Simulation summary

Calculations on WV3C4 (P-6m2) with BEEF-vdW yield a cell volume per atom of 9.7 Å³ per atom.
Calculations on hexagonal CuPt3 (P6_3/mmc) with PET-MAD-S 1.6 (machine-learned potential) yield a cell volume per atom of 14.5 Å³ per atom.